Sr3GaGe3 (space group #12) by r2SCAN+rVV10 => average volume per atom 26 Å³ per atom
MnAl2(11-1) surface (space group #71), slab: large by r²SCAN => r²SCAN ΔE_ads(H) -0.166 eV